DFT results

* Ag$_{2}$Cu$_{2}$CrTe$_{4}$ (C2/m): r²SCAN mean bond length between the Ag site and its 14 nearest neighbours 3.287 Å